Simulation summary

Within r²SCAN on HSE06 geometries, P_O in bixbyite In₂O₃ (space group Ia3̄, #206) (charge +2, spin 1/2, about C1 symmetry, nucleus: In with 5 O at 2.11 to 2.23 Å and 1 P at 2.74 Å, 2.74 Å from the atom with the most spin) (remark: this charge is never the stable one; the isotropic part lacks core polarization) is found to have an A_iso(¹¹⁵In) of -21.6 MHz and a b(¹¹⁵In) (A∥ = a + 2b) of 20.0 MHz.